A Zn atom (bonded to 4 O; 3.77 Å from the defect) at an O vacancy (charge +2; the missing O was bonded to 2 In and 2 Zn; nearest metals In at 2.4 Å, In at 2.5 Å, Zn at 2.6 Å, Zn at 2.6 Å and Zn at 3.4 Å) in indium zinc oxide (amorphous, 1 In per 5 Zn) was studied in HSE06 on r²SCAN geometries (remark: such values missed their lab check; a learned potential made the glass), where its quadrupole coupling C_Q of ⁶⁷Zn equals 15.9 MHz.